According to hybrid DFT (HSE06), a Si atom (bonded to 1 N at 1.71 Å, 1 H at 1.81 Å and 2 Si at 2.32 to 2.37 Å; 2.0 Å from the defect's centre; 1.3 Å into the Si from the interface) at a regular Si-Si bond with added F (charge +1; 1.2 Å into the Si from the interface) in a stack of crystalline Si(001) with a nitrided SiO2 overlayer (remark: one small model of the interface) has an IAO partial charge on Si in the ground state of 0.76 e.